DFT results

diffusion of the interstitial C along the coincidence interface of Al-terminated θ-CuAl2(001) with O-terminated α-quartz SiO2(0001), matched at 3:5 surface cells, rotated by 15°, SiO2 strained by 3.5% and -0.4% | r2SCAN (remark: this method missed its lab check; an idealized interface; some host atoms leave their sites in the lowest form) | segregation energy from the same defect in bulk CuAl2 (negative if bound) -1.11 eV
diffusion of the interstitial H along the coincidence interface of Al-terminated θ-CuAl2(001) with TiN(001), 1:4 lattice match, 0° rotation, strains of 0.3% and 0.3% in TiN | r2SCAN (remark: this method missed its lab check; an idealized interface) | segregation energy from the same defect in bulk CuAl2 (negative if bound) -0.47 eV
diffusion of the interstitial N along the coincidence interface of Al-terminated θ-CuAl2(001) with two sheets of graphene, 3:20 coincidence cell, 15° rotation, graphene strained 3.5% and -0.4% | r2SCAN+rVV10 (remark: the same calculation in r2SCAN missed its lab check; an idealized interface) | segregation energy from the same defect in bulk CuAl2 (negative if bound) 0.09 eV
diffusion of the Al vacancy along the coincidence interface of Al-terminated θ-CuAl2(001) with Ta-terminated WC-type TaN(0001), 3:15 lattice match, 15° rotation, strains of 0.1% and -3.7% in TaN | PBEsol (remark: the same calculation in r2SCAN missed its lab check; an idealized interface) | segregation energy from the same defect in bulk CuAl2 (negative if bound) -0.92 eV